Simulation summary

We ran DFT (LDA) on cesium orthoborate (Cs₃BO₃) (#176) and found that its calculated Eg^dir is 0.720 eV.
When SrBa₂PbTeSe₃ (#6) is calculated with vdW-DF3-opt1 (remark: doubtful), the hole effective mass (harmonic mean over directions) is 0.568 m_e.
When NiAl3 (C2/m) (+2% uniaxial strain along [100]) is calculated with DFT-PBEsol, the minimum optical phonon frequency ω_min at the Γ point (imaginary modes negative) is 80.31 cm⁻¹.
When CaAl₂Te₄ (#125) (+1% biaxial strain parallel to (001), zero out-of-plane strain) is calculated with DFT-r2SCAN, the minimum optical phonon frequency ω_min at the Γ point (imaginary modes negative) is 40.06 cm⁻¹, the average ε∞ is 6.828 and the long-wavelength index of refraction (isotropic average) is 2.613.